{"compound": "amorphous SiO2 with 4.1 OH per nm²", "system": "reaction O-H* + Ru(EtCp)2 → O-Ru(EtCp)* + EtCpH (Ru(EtCp)2 = bis(ethylcyclopentadienyl)ruthenium) at a full inhibitor layer of acetic acid (bound by AcOH + OH* → C2H3O2* + H2O; 3.4 per nm²), 1.45 nm² cell", "method": "HSE06-D3(BJ)//r²SCAN+rVV10", "remark": "not checked against measurements; one patch of a glass that a learned potential made; the slab has a lower form", "ΔE_TS (vs. separated reactants) [eV]": 2.35, "energy barrier with respect to the adsorbed state [eV]": 3.21, "final-state energy with products adsorbed, relative to reactants at infinite separation [eV]": 1.82, "ΔE_rxn (separated reactants → separated products) [eV]": 2.06}